{"compound": "the reaction AlBr2I* → AlBr2* + I* on Al-terminated Al3Ta(110)", "method": "r²SCAN+rVV10//rev-vdW-DF2", "remark": "this method puts whole depositions too far uphill", "reaction energy (each species adsorbed separately) [eV]": 0.33}
{"compound": "single Hf atom on freestanding pristine hexagonal bilayer SiO2", "method": "HSE06+rVV10 on r²SCAN+rVV10 geometries", "remark": "not checked against measurements; assumes that the spin changes freely; a lower state that displaces an atom of the sheet isn't counted", "barrier to pass through the sheet from its deepest site [eV]": 2.55}
{"compound": "dissociative electron attachment to gas-phase PO(OH) forming OH⁻ and PO", "method": "ωB97M-V//ωB97X-D3(BJ)", "remark": "not checked against measurements", "thermochemical threshold energy at 0 K [eV]": 3.10}
{"compound": "gaseous TiCl3I", "system": "name: trichloroiodotitanium", "method": "B2GP-PLYP-D3(BJ)//ωB97X-D3(BJ)", "vertical ionization energy [eV]": 10.05}
{"compound": "gaseous TiCl3⁻", "system": "triplet, anion of: titanium trichloride", "method": "r²SCAN-D4//ωB97X-D3(BJ)", "remark": "the singlet is spin-contaminated, so the true gap is probably about twice this", "electronic energy of the singlet relative to the triplet [eV]": 0.25}
{"compound": "rhodium aluminide", "space_group": "No. 221", "system": "freestanding 0.63-nm-thick (110)-oriented thin film, 3 atomic layers, 300 K, current along [001]", "method": "PBEsol + non-self-consistent spin-orbit coupling on rescaled r²SCAN geometries", "remark": "not checked against measurements", "ballistic conductance per width [G₀/nm]": 6.72, "ballistic conductance per cross-sectional area [×10¹⁵ S/m²]": 0.826, "ratio to the bulk's ballistic conductance per area": 1.73, "ratio to the bulk's conductivity (at the same constant relaxation time)": 1.30}
{"compound": "amorphous 1:1:2 indium-gallium-zinc oxide", "system": "O atom (bonded to 2 Ga and 1 Zn; 2.93 Å from the defect) at interstitial H (charge -1; as H on metal; nearest metals Zn at 1.8 Å, In at 1.9 Å, Zn at 2.9 Å, Ga at 3.0 Å and Zn at 3.2 Å)", "method": "r²SCAN", "remark": "not checked against measurements; a learned potential made the glass; usually not the lowest form at this charge; without the cell's charged background, about 0.2 eV higher per unit of positive charge; with the core hole its sign may differ", "initial-state O 1s binding-energy shift (relative to its element's mean in the defect-free film) [eV]": -0.04, "initial-state O 1s binding-energy shift (relative to the same atom without the defect) [eV]": -0.08}
{"compound": "isolated slab with 6 metal-atom layers built from bulk P21/c HfO2 in the (-111) orientation", "system": "bare, doped with 1 Ba for Hf and 1 O vacancy per 44 Å² cell, dopants in the middle layers", "method": "r²SCAN+rVV10", "remark": "not checked against measurements", "mean effective coordination number of Ba": 6.7, "mean bond length of Ba [Å]": 2.577, "mean Bader charge of Ba [e]": 1.55, "shortest distance from Ba to O vacancy [Å]": 1.37, "mean change in the bond vectors far from the dopants [Å]": 0.02}
{"compound": "one Sb atom on free-standing monolayer 1H-WSe2 with one Se vacancy in the upper face", "system": "where it lands from above", "method": "r²SCAN+rVV10", "Bader charge of Sb [e]": 0.01, "Hirshfeld moment of Sb [μB]": 0.13, "net spin moment [μB]": 1, "shortest Sb-W distance [Å]": 2.76}
{"compound": "SrPb3", "space_group": "No. 221", "system": "r2SCAN structure", "method": "PBEsol + Boltzmann transport with a constant mean free path", "remark": "the same calculation in r2SCAN missed its lab check; the lattice has imaginary phonons at 295 K in one or more functionals", "apparent carrier density from the size of the mean Hall coefficient at 295 K [×10²² cm⁻³]": 0.258, "Hall mobility at 295 K per nm of mean free path [cm²/(V s)]": 10.1}
{"compound": "Si(110), with one H on each top Si atom", "system": "reaction PH3 → PH2* + H* (opening one of the surface's Si-Si bonds), 1.25 nm² cell, gas at 10 Pa", "method": "transition-state theory on ωB97M-V//r²SCAN+rVV10", "remark": "r2SCAN+rVV10 missed its lab check on sticking probabilities", "Arrhenius activation energy of the reaction from the adsorbed state (250 °C) [eV]": 2.06, "log10 of the rate constant of the reaction from the adsorbed state in s⁻¹ (250 °C)": -8.9, "log10 of the reverse rate constant in s⁻¹ (250 °C)": -3.7, "log10 of the forward rate per site in s⁻¹, ignoring the reverse reaction (250 °C)": -17.0}
{"compound": "4H-SiC(0001) surface with each topmost Si atom terminated by one OH group", "system": "band of the O-H stretch of hydrogen-bonded OH bonded to Si (one mode per cell) at the reacting site after the step O-H* + SiMe3(NMe2) → O-SiMe3* + HNMe2, 1.0 nm² cell", "method": "rev-vdW-DF2", "remark": "not checked against measurements; an idealized termination; the product may have lower forms", "infrared intensity (per cell, field normal to the surface) [km/mol]": 76}
{"compound": "5-layer stack of BN in Ab Bc Ab Ca Ac stacking", "system": "sites lettered from the bottom, anions in capitals", "method": "HSE06 on r²SCAN+rVV10 geometries", "remark": "not checked against measurements", "computed band gap [eV]": 5.51}
{"compound": "gas-phase dissociation IrMeF → IrMe + F", "method": "CCSD(T)//ωB97X-D3(BJ)", "remark": "not checked against measurements; a ground state's spin is unsure", "bond dissociation energy at 0 K [eV]": 4.06}
{"compound": "reaction H2O2 + Si(OH)3(OSiH3) → Si(OH)3(OOH) + SiH3(OH) in aqueous solution", "system": "undissociated molecules at 1 mol/L in pure water, no explicit solvent", "method": "r²SCAN-D4/SMD//B3LYP-D4", "remark": "checked against only a few measurements", "Gibbs energy of reaction at 25 °C [kJ/mol]": 25.7}
{"compound": "iridium", "space_group": "No. 225", "system": "surface step with line direction [010] on the (100) plane, unreconstructed, one layer high", "method": "LDA on rescaled PBEsol geometries", "remark": "the same calculation in r2SCAN+rVV10 missed its lab check", "step formation energy per length (extrapolated to an isolated step from terraces 5.8 to 13.4 Å wide) [meV/Å]": 143.5}
{"compound": "H⁻ production by DEA to gas-phase Ga(O)H with GaO as the neutral fragment", "method": "r²SCAN-D4//ωB97X-D3(BJ)", "remark": "not checked against measurements", "thermochemical threshold energy at 0 K [eV]": 2.26}
{"compound": "amorphous In-Ga-Zn oxide (In:Ga:Zn = 2:3:1)", "system": "O atom (bonded to 1 In and 2 Ga; 2.79 Å from the defect) at an O vacancy holding one H (charge +1; as H on metal; the missing O was bonded to 2 In and 1 Ga; nearest metals Ga at 1.7 Å, In at 2.1 Å, In at 3.3 Å, In at 3.5 Å and Ga at 3.6 Å)", "method": "r²SCAN", "remark": "not checked against measurements; a learned potential made the glass; without the cell's charged background, about 0.2 eV higher per unit of positive charge; with the core hole its sign may differ", "initial-state O 1s binding-energy shift (relative to its element's mean in the defect-free film) [eV]": -0.23, "initial-state O 1s binding-energy shift (relative to the same atom without the defect) [eV]": 0.14}
{"compound": "low-density amorphous InGaZnO4 (4.75 g/cm³)", "system": "O atom (bonded to 1 In and 2 Zn at 1.87 to 2.04 Å), defect-free, quenched sample 5", "method": "r²SCAN with semicore states", "remark": "such values missed their lab check; a learned potential made the glass", "quadrupole coupling C_Q of ¹⁷O [MHz]": 5.42}
{"compound": "amorphous 3:1:2 indium-gallium-zinc oxide", "system": "O atom (neighbours Zn at 1.94 Å (which has 5 O), In at 2.12 Å (5 O), In at 2.31 Å (6 O), In at 2.33 Å (6 O)), defect-free, quenched sample 1, 1 eV broadening, energy scale calibrated to ZnO's measured peak", "method": "r²SCAN with half a core hole", "remark": "not checked against measurements; a learned potential made the glass", "peak cross-section of the O K-edge absorption (1st of 2 peaks) [Mb]": 1.09, "peak cross-section of the O K-edge absorption (2nd of 2 peaks) [Mb]": 0.95}
{"compound": "an interstitial O2 molecule in amorphous In-Ga-Zn oxide (In:Ga:Zn = 3:1:1)", "system": "charge -1, as a superoxide ion, with O bonded to In at 2.31 Å, In at 2.53 Å, and O bonded to no metal", "method": "r²SCAN", "remark": "a learned potential made the glass; in a larger cell the conduction band may take its electrons", "O-O bond length [Å]": 1.317, "highest harmonic wavenumber of the defect's atoms, with the host held [cm-1]": 1190, "mean Bader charge of that O [e]": -0.40}
{"compound": "Ti(CH2)(CH3)/TiSi(210) (Si termination, lattice parameters b < c < a)", "method": "RPBE//rev-vdW-DF2", "remark": "the same calculation in rev-vdW-DF2 missed its lab check", "formation energy (against Ti(s), CH4(g) and H2(g)) [eV]": 1.94}
{"compound": "gaseous C4H5N2 (SMILES C[N+]1=[C-][N]C=C1)", "method": "ωB97M-V//ωB97X-D3(BJ)", "remark": "not checked against measurements", "adiabatic ionization energy [eV]": 8.51}
{"compound": "the reaction C2H4* → CH2CH* + H* on Co/Si-terminated CoSi(100)", "method": "r²SCAN+rVV10//rev-vdW-DF2", "remark": "the same calculation in rev-vdW-DF2 missed its lab check; the slab's lower magnetic state isn't used", "activation barrier from the adsorbed reactant [eV]": 1.05, "energy of the transition state relative to the gas-phase reactant [eV]": -0.42}
{"compound": "[NbO(C6H5O2)(OH)2(H2O)] species in an aqueous medium", "system": "distorted octahedral, singlet, ligand bound by 1 phenolic O and 1 phenolic OH, protonated at coordinated phenolic O; ligand, in any protonation state: catecholate", "method": "ωB97M-V/SMD//B3LYP-D4 with no outer waters", "HOMO energy [eV]": -8.318, "LUMO energy (may be a diffuse state) [eV]": 0.670, "continuum solvation energy [kJ/mol]": -165.6, "dipole moment [D]": 15.00}
{"compound": "LiNbO3", "space_group": "R3c", "system": "LiNbO3-type structure, in tension along [10-1-1], other stresses relaxed", "method": "HSE06 on r²SCAN geometries", "remark": "on a coarse k-mesh that may miss the band edges", "band gap (at r2SCAN's highest stress) [eV]": 4.71}
{"compound": "amorphous 4:2:3 indium-gallium-zinc oxide", "system": "O atom (bonded to 3 In and 1 Zn; 2.98 Å from the defect) at an O vacancy (charge 0; the missing O was bonded to 4 In; nearest metals In at 2.2 Å, In at 2.2 Å, In at 2.4 Å, In at 2.4 Å and In at 3.1 Å)", "method": "HSE06 on r²SCAN geometries", "remark": "such values missed their lab check; a learned potential made the glass", "quadrupole coupling C_Q of ¹⁷O [MHz]": 3.56}
{"compound": "CH3C(CH3)NCCH2/NiSi2(111) (Si-terminated)", "method": "rev-vdW-DF2", "remark": "this method missed its lab check", "formation energy (against CH4(g), NH3(g) and H2(g)) [eV]": 4.71}
{"compound": "Co(CO)* on Co(0001)", "method": "r²SCAN+rVV10//rev-vdW-DF2", "remark": "the same calculation in rev-vdW-DF2 missed its lab check", "formation energy (against Co(s), CH4(g), H2O(g) and H2(g)) [eV]": 2.40}
{"compound": "wurtzite AlN", "space_group": "P63mc", "system": "Ta on Al's site, neutral, 2 unpaired electrons", "method": "PBEsol (partly with r²SCAN force constants) + T-matrix", "remark": "not checked against measurements; leaves out scattering by the defect's spin or reorientation", "resonant phonon-scattering frequency [THz]": 3.0}
{"compound": "amorphous-phase HfF4", "system": "reaction HfI* + F* + SiI4(g) → HfI2* + SiFI3(g) at a top Hf atom (originally bonded to 6 F), 1.39 nm² cell", "method": "ωB97M-V//r²SCAN+rVV10", "remark": "not checked against measurements; one site of one small amorphous model", "reaction energy of the ligand's uptake [eV]": -0.15}
{"compound": "GaEt3 adsorbed on bare monoclinic ZrO2(-111)", "system": "coverage 0.75 per nm², intact", "method": "r²SCAN+rVV10", "deformation energy of the surface [eV]": 0.27, "deformation energy of the adsorbate [eV]": 0.53, "interaction energy of the deformed adsorbate and surface [eV]": -2.63, "nonlocal dispersion term of the adsorption energy [eV]": -0.66}